{"formula": "C on the Si site at the coincidence interface between tetragonal MoSi2(110) and Ti-terminated TiN(111)", "case": "solute coverage 1 atom per 0.71 nm², 4:9 coincidence cell, 0.1° rotation, TiN strained 0.9% and 0.6%", "xc": "DFT (r2SCAN)", "remark": "not checked against measurements; an idealized interface, with no sites tried inside the TiN; the conductor would break within itself first", "E_seg^FS, substitutional solute from bulk MoSi2 to the MoSi2 fracture surface (negative = bound) [eV]": -1.60}